First-principles data

Task: estimate the LDA result for TaReTe₄ (P-3m1) (at 6 GPa).
Answer: DOS within ~0.4 eV of E_F 0.777 states/eV per atom